First-principles data

Q: What does r2SCAN+rVV10//rev-vdW-DF2 give for the transfer of one oxygen atom from adsorbed RhO(acac) to the Rh(100) surface to leave adsorbed Rh(acac) (acac: acetylacetonate) (remark: the same calculation in rev-vdW-DF2 missed its lab check)?
A: The transition-state energy relative to the adsorbed reactant is 0.54 eV.

Q: What does rev-vdW-DF2 give for C49-TiSi2(021), Si-terminated, with one Si at 5.4 Å depth replaced by Sn (lattice parameters a < c < b) (remark: the real surface would probably be partly covered by its own adatoms)?
A: The signed vertical distance of Sn above the clean slab's top atoms is -5.41 Å, the off-center displacement of Sn is 0.12 Å, the minimum Sn–Si interatomic distance is 2.58 Å, the minimum Sn–Ti interatomic distance is 2.65 Å, the atoms-in-molecules (AIM) charge of tin is -0.48 e and the greatest distance moved by a host atom is 0.26 Å.

Q: What does HSE06 on r2SCAN+rVV10 geometries give for zinc blende ZnO with Sc on 8.33% of the cation sites and compensating vacancies on 4.17% of the cation sites (stress-free, one quasi-random Zn42Sc4O48 cell) (remark: not checked against measurements)?
A: The energy relative to the wurtzite phase is 23.1 meV per formula unit.

Task: estimate the DD-PBE0 on HSE06 geometries result for B on Ga's site next to Mn on Ga's site in wurtzite GaN in P63mc (charge +2, spin 1, about Cs symmetry, nucleus: Ga with 4 N at 1.93 to 2.03 Å, 3.19 Å from the atom with the most spin, mean of 2 alike).
Answer: e²qQ/h for ⁶⁹Ga 21.8 MHz and spin density integrated over the atom's Voronoi cell 0.008 electrons